| compound | space group | case | method | result |
|---|---|---|---|---|
| α-aluminium oxide | #167 | V<sub>Al</sub>-Hf<sub>Al</sub> pair, Q = 0, S = 1, ~C1 | DD-PBE0 on HSE06 geometries | net unpaired spin on all aluminum atoms combined -0.03 electrons; net unpaired spin on all hafnium atoms combined 0.00 electrons; net unpaired spin on all oxygen atoms combined 2.03 electrons |
| wurtzite AlN | P63mc | Mg on Al's site next to Mg on Al's site, charge -1, spin 1/2, about Cs symmetry | DFT-HSE06 | net unpaired spin on all aluminum atoms combined 0.00 electrons; net unpaired spin on all magnesium atoms combined 0.03 electrons; net unpaired spin on all nitrogen atoms combined 0.97 electrons |